Calculated properties

At the r2SCAN+U level, orthorhombic Cr2UTcO8 in Cmmm shows a hole effective mass along the c axis of 0.40 m_0 and an effective hole mass parallel to b of 0.41 m_0.
At the r²SCAN level, triclinic Sc4Hf3O12 in P-1 shows an energy offset between the first and second valence bands of 0.00 eV.